First-principles data

GeP2Sb2SiZn2 (No. 1), 3 + 3 superlattice
functional: MS0
calculated bandgap: 1.07 eV

Br6CdCs2Mn (No. 187), 2 + 2 superlattice
functional: HSE06
remark: not the ground state
calculated bandgap: 3.86 eV

ordered Hf0.5Ti0.5Ge2 (No. 38)
functional: rMS-RPBEl
calculated bandgap: 0.00 eV

BaCuInMg2 (No. 107)
functional: PBEsol
calculated bandgap: 0.00 eV